Simulation summary

According to HSE06 ΔSCF on r2SCAN+rVV10 geometries, a surface In atom (bonded to 4 O, and to Cl of the adsorbate; 0.9 Å below the adsorbate-free surface's top heavy atom; one of 2 alike) beside the adsorbed product of the step MoO2Cl2 → MoO2Cl* + Cl* on bare bixbyite In2O3(111) (coverage 0.56 per nm²) (remark: its lab check passed, but had no case like this; the product may have lower forms) has an In 3d5/2 binding energy shift relative to the substrate peak of 0.53 eV. According to PBEsol ΔSCF on r2SCAN+rVV10 geometries, an In atom (bonded to 3 C, and to F of the surface) of intact adsorbed InMe3 on F/a-Al$_2$O$_3$ at 7.2 F atoms nm⁻² (surface concentration Γ = 0.90 nm⁻²) (remark: not checked against measurements; one small patch, and a learned potential made the glass; the surface is metastable, as it has a lower form; at best metastable, as a reacted form is lower; a bond of the surface opens) has an In 3d5/2 core-level shift vs. In bonded to 3 C in gas-phase TMIn of 1.45 eV. According to r2SCAN ΔSCF on r2SCAN+rVV10 geometries, an In atom (bonded to 3 C, and to N of the surface) of intact adsorbed InMe3 on amorphous Si$_3$N$_4$ with areal densities of 4.3 × 10¹⁴ NH$_2$/cm² and 4.3 × 10¹⁴ NH/cm² (surface concentration Γ = 0.86 nm⁻²) (remark: not checked against measurements; one small patch, and a learned potential made the glass; the surface is metastable, as it has a lower form; at best metastable, as a reacted form is lower) has an In 3d5/2 core-level shift vs. In bonded to 3 C in gas-phase TMIn of -2.62 eV, an initial-state part of the In 3d5/2 shift (relative to In bonded to 3 C in gaseous InMe3) of -1.43 eV and a final-state (screening) part of the In 3d5/2 shift (relative to In bonded to 3 C in gaseous InMe3) of -1.19 eV. At the HSE06 ΔSCF on r2SCAN+rVV10 geometries level, a surface In atom (bonded to 4 O, and to Cl of the adsorbate; 1.2 Å below the adsorbate-free surface's top heavy atom) beside intact adsorbed ZrCl4 on clean amorphous InGaZnO$_4$ (surface concentration Γ = 0.86 nm⁻²) (remark: its lab check passed, but had no case like this; one small patch, and a learned potential made the glass) shows an In 3d5/2 binding energy shift relative to the substrate peak of 0.26 eV.